First-principles data

With rev-vdW-DF2, we obtain for TaCp(CO)2 adsorbed on Si-terminated TaSi2(10-12) (remark: the surface itself rearranges) a longest C-C bond length in the adsorbate of 1.43 Å and a r_max(C–O), adsorbate-internal bonds of 1.33 Å.

Calculations on Ti(CH3CH(CH2)CH3)CpCl2 adsorbed on Al-terminated Al3Ti(110) with rev-vdW-DF2 yield a longest C-C bond length in the adsorbate of 1.55 Å and a r_max(Ti–Cl), adsorbate-internal bonds of 2.44 Å.

With rev-vdW-DF2, we obtain for cyclo-CH2CH2CH2CH2CH2 adsorbed on the Al/Co-terminated CoAl(110) surface a longest C-C bond length in the adsorbate of 1.56 Å.

With rev-vdW-DF2, we obtain for chd adsorbed on N/Ti-terminated TiN(100) (chd: 1,3-cyclohexadiene) a longest C-C bond length in the adsorbate of 1.55 Å.

With rev-vdW-DF2, we obtain for adsorbed cyclo[CH2CH2CH2CH2CH2] on the Al-terminated RuAl(100) surface a longest C-C bond length in the adsorbate of 1.55 Å.

With rev-vdW-DF2, we obtain for the cyclo-CH2CH2CH2CH2CH2 adsorption structure on Ru(0001) a longest C-C bond length in the adsorbate of 1.54 Å.

With rev-vdW-DF2, we obtain for AlH2Cp adsorbed on Al/Sc-terminated Al3Sc(111) (remark: some starts fell apart, so it may be short-lived) a longest C-C bond length in the adsorbate of 1.46 Å and a r_max(Al–H), adsorbate-internal bonds of 1.74 Å.

Calculations on the cyclo[CH(SiI)CHCHCHCH] ring on Si-terminated MoSi2(112) (tetragonal phase) with rev-vdW-DF2 yield a longest C-C bond length in the adsorbate of 1.57 Å.

With rev-vdW-DF2, we obtain for cyclo-CH2CH2CH2CHCH adsorbed on the Al/Ni-terminated NiAl(110) surface a longest C-C bond length in the adsorbate of 1.55 Å.

Calculations on Ir(acac)3 adsorbed on Ir(111) precovered with 1.9 acac per nm² (1.61 nm² cell, acac: acetylacetonate) with rev-vdW-DF2 yield a longest C-C bond length in the adsorbate of 1.51 Å, a r_max(Ir–O), adsorbate-internal bonds of 2.02 Å and a r_max(C–O), adsorbate-internal bonds of 1.29 Å.

Calculations on SiH3N(C(CH3)(NCH(CH3)2))(CH(CH3)2) adsorbed on a NiSi2(111) slab terminated by Si atoms with rev-vdW-DF2 yield a longest C-C bond length in the adsorbate of 1.53 Å, a r_max(C–N), adsorbate-internal bonds of 1.49 Å, a N-Si bond length of the adsorbed species of 1.77 Å and a r_max(Si–H), adsorbate-internal bonds of 1.50 Å.

With rev-vdW-DF2, we obtain for HfCpNCl2 adsorbed on Hf/N-terminated HfN(100) (remark: the program warned about an electronic state) a longest C-C bond length in the adsorbate of 1.44 Å, a r_max(Hf–Cl), adsorbate-internal bonds of 2.94 Å and a Hf-N bond length of the adsorbed species of 1.91 Å.

Calculations on ScCp2Cl adsorbed on Sc/Si-terminated ScSi(010) (axes c < a < b) with rev-vdW-DF2 yield a longest C-C bond length in the adsorbate of 1.45 Å and a Sc-Cl bond length of the adsorbed species of 2.64 Å.

Calculations on Ti(CH3CH(CH2)CH3)CpCl2 adsorbed on Al-terminated γ-TiAl(110) with rev-vdW-DF2 yield a longest C-C bond length in the adsorbate of 1.55 Å and a r_max(Ti–Cl), adsorbate-internal bonds of 2.45 Å.